Computed values

According to HSE06, a neutral O vacancy (site 3 of 4) in CdO7Zn6 (Imm2) (28 atoms per supercell) has a calculated width of the largest electronic gap close to EF of 1.661 eV and a calculated energy gap between occupied and unoccupied states of 1.661 eV.
According to PBEsol, a (11-20)-oriented AuNa2Rb3Sb2 surface (R-3m) (film thickness 11.5 Å) has a surface energy per unit area of 0.33 J/m².
At the r²SCAN+SOC level, a neutral Ag-on-Cu antisite (site 2 of 3) in AgCu3Zn4 (P4/mmm) (32-atom cell) shows a DOS within ~0.4 eV of EF of 0.238 states/eV per atom.
According to r²SCAN+D3(BJ), a freestanding sheet of HfPtSe3Te (Cm) (layer count 2) has an average nearest-neighbor distance ⟨dNN⟩ of 2.569 Å, a distance between the outermost atomic planes of 9.763 Å and a mean interlayer spacing ⟨d⟩ of 6.317 Å.
At the HSE06 level, a neutral H interstitial in RhZn15 (P312) (48-atom cell) shows a DOS within ~0.4 eV of EF of 0.184 states/eV per atom.
At the HSEsol level, Br4HgPb2 (C2/m) shows a calculated band-gap energy of 2.01 eV.
According to r²SCAN, a (11-20)-oriented Ni3PtSc4 surface (R-3m) (film thickness 6.7 Å) has an average nearest-neighbor distance ⟨dNN⟩ of 2.636 Å, a slab thickness between the outermost nuclei of 4.559 Å and a smallest interatomic separation of 2.525 Å.
According to HSE06, a Ti substitutional on Zr (site 4 of 4) in Te6Zr5 (P-3m1) (1 of 15 replaced) has a DOS within ~0.4 eV of EF of 0.403 states/eV per atom.